First-principles data

KAgCO3 in Ibca was studied in r2SCAN+rVV10, where its formation energy equals -1.45 eV/atom.
gurimite (barium orthovanadate) was studied in r2SCAN+rVV10, where its formation energy equals -3.21 eV/atom.
Within r²SCAN, MnPt5 in Cmmm is found to have a formation energy of -0.36 eV/atom.
tetragonal BaGeLi<sub>2</sub>Se<sub>4</sub> in I-42m, no. 121 was studied in HSE, where its formation energy equals -1.30 eV/atom.
Within r²SCAN, cubic Hf<sub>3</sub>N<sub>4</sub>Sc in Pm-3m, no. 221 is found to have a formation energy of -2.01 eV/atom.
Sc3AsTe3 in I4132 was studied in r²SCAN, where its formation energy equals -1.46 eV/atom.
Zr3In in P63/mmc was studied in r²SCAN, where its formation energy equals -0.28 eV/atom.
rhombohedral BaGa in R-3m, no. 166 was studied in r2SCAN+rVV10, where its formation energy equals -0.48 eV/atom.